According to revPBE, NbO₂ in Fddd has a D(E) averaged from about 0.4 eV below to about 0.4 eV above EF of 0.280 states/eV per atom.
At the DFT-PBE level, Ru₅Ir in P6̄m2 shows a D(E) averaged from about 0.4 eV below to about 0.4 eV above EF of 0.866 states/eV per atom.